Calculated properties

* SiC (silicon carbide) in F$\bar{4}$3m, No. 216, Nb_Si at the Si core of the Lomer edge dislocation, Burgers vector 1/2⟨110⟩, line along ⟨110⟩, glide plane (001), core structure: 5/7 ring, one defect per 12.3 Å of line: r2SCAN meta-GGA (remark: the crystal between the cell's cores is strongly sheared) shortest interatomic distance to Nb at the core in charge state +1 2.04 Å, Loewdin partial charge of the niobium atom at the dislocation core, for overall defect charge +1 1.23 e, distance of the lowest-energy site from the dislocation core centre, charge state +1 1.8 Å, percentage excess in Voronoi volume, in the pristine core, at its preferred site in charge state +1 14.5 %